C14 TaV2 by r²SCAN+SOC -> DOS within ~0.4 eV of E_F 0.951 states/eV per atom
TiAl3-type TaPd3 by TASK -> DOS within ~0.4 eV of E_F 0.341 states/eV per atom